| Formula | Symmetry | System | measured | Method | Remark | Electron band mass [m₀] |
|---|---|---|---|---|---|---|
| Cu2InAlO4 | C2/m, no. 12 | - | - | AM05+U | - | 0.43 |
| ScGa2PO7 | Cm | - | - | PW91 | - | 0.47 |
| GaBP2 | P3m1, no. 156 | (0001)-plane biaxial strain: +0.8% | - | GGA-PBEsol | - | 0.33 |
| Pb2ZrTiO6 | R3m, no. 160 | uniaxial strain ε = -1% along [0001] | - | AM05 | - | 1.15 |
| ordered Hf0.25Zr0.75S2 | P1, no. 1 | - | - | GGA-PBE | - | 0.67 |
| Na3OCl | Pm-3m | - | - | r²SCAN | - | 0.38 |
| ordered Sn0.1Si0.4Ge0.5 | Cm, no. 8 | - | - | DFT-LDA | - | 0.23 |
| LaYTaNbO8 | P2, no. 3 | - | - | WC | - | 2.31 |
| LiCaSb | P4/nmm, no. 129 | - | - | GGA-PBE | doubtful | 0.18 |
| Na2BiSbO6 | R3, no. 146 | (0001)-plane biaxial strain: +1% | - | SCAN | - | 0.44 |
| tetragonal WO3 | P4/nmm, no. 129 | shear strain of +1.5% between the [001] and [110] directions | unstrained WO3 (P21/c): electron mass = 0.9 m_e (298 K, approximate value) | GLLB-SC | doubtful | 0.37 |
| Li2ZnNb2O7 | I4/mmm, no. 139 | - | - | GGA-PBE | doubtful | 0.76 |
| MgZn2O3 | Imm2, no. 44 | at 20 GPa | - | mBJ | - | 0.39 |
| ordered Ge0.125Si0.875C | R3m, no. 160 | (0001)-plane biaxial strain: +0.8% | - | GFN1-xTB (tight binding) | - | 0.58 |
| Li2SnMoO6 | R3, no. 146 | - | - | GGA-PBE | - | 0.86 |
| ordered W0.25Mo0.75S2 | Imm2, no. 44 | (010)-plane biaxial strain: +0.5% | - | GFN1-xTB (tight binding) | doubtful: it relaxed to a cell whose proportions differ from the given one's by over 8% | 0.81 |